r2SCAN+rVV10 predicts that KPrGeSe₄ (P2₁) has an energy spacing of the two uppermost valence bands of 0.12 eV. r²SCAN predicts that Tl2Pd3(P2O7)2 (Imma) has an energy spacing of the two uppermost valence bands of 0.00 eV. r²SCAN gives Sr₂Al₃O₆F (P1̄) an energy spacing of the two uppermost valence bands of 0.00 eV. r²SCAN predicts that CaYAl₃O₇ (Cmm2) has an energy spacing of the two uppermost valence bands of 0.00 eV.